We ran DFT-HSE06 on FeGa3 (P42/mnm) and found that its calculated minimum direct band gap is 1.554 eV.
When Zr6CrSb2 (P-62m) (-0.5% uniaxial strain along [1-100]) is calculated with PBEsol+DMFT, the maximum dynamically screened moment of a d shell in the paramagnetic state is 0.458 μB, the maximum equal-time d-shell moment is 2.088 μB and the quasiparticle mass enhancement is 1.085.
When Ba5SrTi4O14 (Amm2) is calculated with DFT-r2SCAN, the a is 5.647 Å, the b is 5.647 Å, the c is 21.18 Å, the D_calc is 5.852 g cm⁻³, the average nearest-neighbour interatomic distance is 2.164 Å and the d_min(Sr–first shell) is 2.640 Å.
When Hg3Zn5S6Te2 (P3m1) is calculated with DFT-PBEsol, the bulk modulus is 61 GPa.
We ran DFT-r2SCAN on Au5In2Sn (I4/mmm) and found that its ΔH_f is -0.07 eV per atom.
When MgVO3 (R-3) (no spin) is calculated with DFT-PBEsol, the electronic density of states near the Fermi level (within about 0.4 eV) is 0.771 states/eV per atom and the relative energy vs. FM start is 136.4 meV per V atom.
When C5Cl3BrOS (P2_1/c) is calculated with SevenNet-l3i5+D3(BJ) (machine-learned potential) (remark: without LO-TO splitting), the maximum zone-center phonon frequency (no LO-TO splitting) is 1711 cm^-1.
We ran DFT (LDA) on Ba2LaRuO6 (R-3) (+1% uniaxial strain along [0001]) and found that its calculated energy gap is 0.00 eV.